## [Cu(S2O3)(H2O)3] (solvent: water), square pyramidal, doublet, ligand bound by 1 S and 1 sulfuryl O; ligand, in any protonation state: thiosulfate
B3LYP-D4/C-PCM with 12 explicit outer waters results
mean bond length from Cu to the ligand's sulfuryl O: 2.025 Å
average Cu–S(ligand) bond length: 2.355 Å
average Cu–O_w bond distance: 2.106 Å
no. of H-bonds donated to outer H₂O: 6
number of H-bonds accepted by the solute from the outer waters: 6